Calculated properties

strontium acetylide-II (space group C2/c); hybrid DFT (HSE06); average distance from the Sr site to its 8 nearest neighbors 2.881 angstrom
CaCs$_2$I$_2$Cl$_2$ (space group I4/mmm); DFT (LDA); electron effective mass 0.40 m_e